{"formula": "Co2NiSb6", "sg": "P-31m", "case": "121Sb Mössbauer spectrum", "xc": "DFT-r2SCAN", "isomeric shift of Sb referred to InSb [mm/s]": -0.77, "Sb Mössbauer quadrupole coupling constant e²qQ [mm/s]": -9.47, "V_zz(Sb) [×10²¹ V/m²]": 21.6, "EFG asymmetry parameter η at the Sb site": 0.21}
{"formula": "Ca4Sb2Te", "sg": "I-42d", "case": "121Sb Mössbauer spectrum", "xc": "r2SCAN+rVV10", "isomeric shift of Sb referred to InSb [mm/s]": 1.59, "Sb Mössbauer quadrupole coupling constant e²qQ [mm/s]": -2.26, "V_zz(Sb) [×10²¹ V/m²]": 5.16, "EFG asymmetry parameter η at the Sb site": 0.72}
{"formula": "Tl3SbS3", "sg": "R3m", "case": "121Sb Mössbauer spectrum", "xc": "r2SCAN+rVV10", "isomeric shift of Sb referred to InSb [mm/s]": -3.09, "Sb Mössbauer quadrupole coupling constant e²qQ [mm/s]": 10.97, "V_zz(Sb) [×10²¹ V/m²]": -25.0, "EFG asymmetry parameter η at the Sb site": 0.00}
{"formula": "Cs2SnSb2S6", "sg": "P-3", "case": "121Sb Mössbauer spectrum", "xc": "r2SCAN+rVV10", "isomeric shift of Sb referred to InSb [mm/s]": -2.99, "Sb Mössbauer quadrupole coupling constant e²qQ [mm/s]": 12.72, "V_zz(Sb) [×10²¹ V/m²]": -29.0, "EFG asymmetry parameter η at the Sb site": 0.00}